DFT results

Task: estimate the one-shot HSE06 on r2SCAN+rVV10 orbitals and geometries result for a free-standing (111) film of 5 cation layers cut from polar orthorhombic (Pca21) Hf0.5Zr0.5O2 (polar axis c, Hf and Zr in alternate planes, with 1 × (3 O replaced by 2 N) on each face per 45 Å² cell) (remark: not checked against measurements; the k-mesh can miss a band edge).
Answer: ionization potential (IP) on the positive-polarization side 5.38 eV, ionization energy of the negative polar surface 6.67 eV, E_vac − E_CBM at the positive polar face 1.63 eV, electron affinity of the negative polar surface 2.92 eV and theoretical E_gap (counting any surface states) 3.75 eV

Task: estimate the one-shot HSE06 on r2SCAN+rVV10 orbitals and geometries result for an isolated slab with 5 metal-atom layers built from bulk P42/nmc ZrO2 in the (101) orientation (Miller indices referred to a 3.6 × 3.6 × 5.2 Å cell, 3 H2O adsorbed per 45 Å² surface cell on each side) (remark: this method missed its lab check; sensitive to the arrangement of H; the k-mesh can miss a band edge).
Answer: ionization energy (IE) from the bulk VBM to the mean vacuum level of the two faces 7.21 eV